Formula	Space group	Functional	Wavelength (dip in reflectance) [nm]	Reflectance (dip in reflectance) [%]
SnInCu$_2$La	P4/nmm, No. 129	r2SCAN	400	43
GaPd$_3$La$_2$	Fmmm, No. 69	r2SCAN	510	42
Zn$_2$NiY	Cmcm, No. 63	r2SCAN	620	51
InPtRu$_2$Sc$_4$	R$\bar{3}$m, No. 166	r2SCAN	460	39
ZnAu$_4$Mg$_2$La	R$\bar{3}$m, No. 166	r2SCAN	550	62
Au$_6$Cu$_5$Mg	Immm, No. 71	r2SCAN	420	48
HfCoRuIn	F-43m	r2SCAN	470	37
Al$_2$Ag$_4$MgLa	R$\bar{3}$m, No. 166	r2SCAN	450	46
Ir$_2$Nb$_2$Y	I4/mmm, No. 139	r2SCAN	690	45
InZnMg$_2$	Pmmm, No. 47	r2SCAN	670	71
IrCr$_5$	Cmmm, No. 65	r2SCAN	490	50
AlGa$_2$Ag	P3m1, No. 156	r2SCAN	480	81
Ag$_2$Mg$_3$Ba$_2$	C2/m, No. 12	r2SCAN	560	64
Pt$_2$NiMo	Pmmm, No. 47	r2SCAN	700	65
AuInGa	F-43m	r2SCAN	670	57
LaRu2GeC	Cmcm	r2SCAN	550	45
Au$_3$Ir$_3$La$_8$N	R$\bar{3}$m, No. 166	r2SCAN	510	30
Ca3Mg2Al4	C2/m	r2SCAN	460	56
ZnMnZr$_2$	P4/mmm, No. 123	r2SCAN	440	43
GaMgCa	Pnma, No. 62	r2SCAN	480	56
PbTl$_2$Ca$_3$	Cmmm, No. 65	r2SCAN	440	44
SnAuLi$_2$	F$\bar{4}$3m, No. 216	r2SCAN	520	6
ordered BaIn$_{0.5}$Al$_{0.5}$	Imm2, No. 44	r2SCAN	480	44
AlLaCa$_2$	P4mm, No. 99	r2SCAN	400	44